Calculated properties

H-saturated Ge(110) (one H bonded to each top Ge atom) after 1.5 HCl per nm² have been adsorbed, 1.36 nm^2 surface supercell by r2SCAN+rVV10 (remark: a rebuilt layer, which a real surface needn't reach; from a provisional projection) -> ICOHP_avg,before of retained Ge–Ge back bonds for surface Ge that ends up bonded to 1 added Cl -5.32 eV, mean ICOHP per intact Ge–Ge back bond in the modified surface, surface Ge carrying 1 added Cl -5.36 eV